DFT results

With DFT-r2SCAN, we obtain for the scandium germanide Sc₃Ge₂ [No. 14] a net spin moment of 0.00 Bohr magnetons per atom.